First-principles data

MgSc2O4 (Fd-3m) | DFT-HSE06 | computed least direct gap 5.72 eV
kyawthuite (BiSbO4) (C2/c) | HSE06+D3 | computed least direct gap 4.77 eV | density 8.64 g/cm³ | energy above competing phases -83 meV/atom
Li2SiO3 (Cmc2_1) | DFT-HSE06 | computed least direct gap 7.50 eV
AgGaGeS4 (I-4) | DFT-HSE06 | computed least direct gap 3.24 eV [expt.: AgGaGeS4 (Fdd2): band gap 2.8 eV]